* α-quartz SiO₂, vacant Si site next to a vacant O site, lowest-energy configuration for each charge state: HSEsol (remark: depends on the cell's size; not checked against measurements) pressure coefficient of ε(0/-1) − EV 93 meV/GPa, pressure dependence of the (0/-1) level depth below EC, d(EC − ET)/dP 11 meV/GPa